Compound & Theory & Remark & Enthalpy of activation at 298 K (one step) [kJ/mol] \\
\hline
the gas-phase reaction SiH4 → SiH2 + H2 & r²SCAN-D4//PBE0-D3(BJ) & the same calculation in ωB97M-V missed its lab check; the saddle lies below the separated products & 218.6 \\